DFT results

Formula	Case	Method	Remark	Si 2p3/2 binding energy (referenced to the vacuum level of the adsorbate-free surface, calibrated to one measured line) [eV]	ΔBE(Si 2p3/2) vs. the substrate peak [eV]
Si(110), with one H on each top Si atom	surface Si atom (bonded to 3 Si, and to O of the adsorbate; 0.1 Å above the adsorbate-free surface's top heavy atom) beside reacted acetylacetone (enol) (turned into C5H9O2 (with H from the slab, on Si)), coverage 0.80 per nm²	PBEsol ΔSCF on r2SCAN+rVV10 geometries	other products may be lower	104.79	0.76